formula, system, method, absolute Seebeck coefficient S(T = 300 K) at doping level N = 1e+18 cm⁻³ [uV/K], absolute Seebeck coefficient S(T = 300 K) at doping level N = 1e+19 cm⁻³ [uV/K], absolute Seebeck coefficient S(T = 300 K) at doping level N = 1e+20 cm⁻³ [uV/K], absolute Seebeck coefficient S(T = 300 K) at doping level N = 1e+21 cm⁻³ [uV/K]
rock salt DySb, conduction electrons, hybrid DFT (HSE06), -4, -4, -5, -8